## Fe2 cluster adsorbed on clean MgO(100), most stable 3D or vertical isomer
r2SCAN+rVV10 results
remark: the heaped form may be barely stable, or a saddle
min. d(Fe–Fe), intracluster: 2.16 Å
shortest distance to a surface O atom: 1.87 Å
sum of the Bader charges of the cluster atoms: -0.10 e
sum of the Hirshfeld spin moments of the cluster atoms: 6.0 μ_B
adhesion energy from a single-point free-cluster reference at the supported geometry (positive if bound): 1.61 eV

## Fe_6 cluster on β-Si3N4(10-10) with 4.5 NH2 and 4.5 NH groups per nm², most stable 3D or vertical isomer
r2SCAN+rVV10 results
min. d(Fe–Fe), intracluster: 2.28 Å
shortest distance to a surface N atom: 2.14 Å
sum of the Bader charges of the cluster atoms: 0.10 e
sum of the Hirshfeld spin moments of the cluster atoms: 19.6 μ_B
adhesion energy from a single-point free-cluster reference at the supported geometry (positive if bound): 3.22 eV